{"formula": "trigonal F6LiNaTe", "sg": "P312, no. 149", "xc": "SevenNet-l3i5 (machine-learned potential)", "enthalpy of formation [eV/atom]": -2.45}
{"formula": "trigonal BaBi2Li2Sr", "sg": "P-3m1, no. 164", "xc": "LDA", "remark": "doubtful: it includes the strain energy of another functional's geometry", "enthalpy of formation [eV/atom]": -0.95}
{"formula": "cubic MoPdTiZr", "sg": "F-43m, no. 216", "xc": "SevenNet-0 (machine-learned potential)", "enthalpy of formation [eV/atom]": -0.39}
{"formula": "Y2Pt10AlGa3", "sg": "Amm2", "xc": "PET-OMAD-S (machine-learned potential)", "enthalpy of formation [eV/atom]": -0.89}
{"formula": "monoclinic CdHgSeTe3Zn2", "sg": "Pm, no. 6", "xc": "r2SCAN", "enthalpy of formation [eV/atom]": -0.51}
{"formula": "monoclinic cobalt digermanide (CoGe2)", "sg": "C2/m, no. 12", "xc": "r2SCAN", "enthalpy of formation [eV/atom]": 0.03}
{"formula": "CaMg2S3", "sg": "Immm", "xc": "PBEsol", "enthalpy of formation [eV/atom]": -1.71}
{"formula": "CrPt3", "sg": "P63/mmc", "xc": "PBEsol", "enthalpy of formation [eV/atom]": -0.17}
{"formula": "orthorhombic Ag8CaGe6Sc2Sr3", "sg": "Fmm2, no. 42", "xc": "PBEsol", "enthalpy of formation [eV/atom]": -0.37}
{"formula": "La3PdPtGe2", "sg": "C2/c", "xc": "r2SCAN", "enthalpy of formation [eV/atom]": -1.01}
{"formula": "monoclinic Cd3Mg2S2Se3", "sg": "Cm, no. 8", "xc": "HSE06", "enthalpy of formation [eV/atom]": -1.05}
{"formula": "monoclinic O5OsPRu", "sg": "C2/c, no. 15", "xc": "MACE-MPA-0 (machine-learned potential)", "enthalpy of formation [eV/atom]": -1.20}